{"compound": "orthorhombic BiSbS₃ (100)", "space_group": "Pnma, no. 62", "system": "S-terminated, with Sb beneath, from the bulk band edges", "method": "DFT-HSE06", "E_vac − E_VBM [eV]": 5.97}
{"compound": "orthorhombic Hg₂CdSeS₂ (110)", "space_group": "Cmc2₁, no. 36", "system": "Hg₂S₂-terminated, with HgCdSeS beneath, from the bulk band edges", "method": "DFT-HSE06", "E_vac − E_VBM [eV]": 5.55}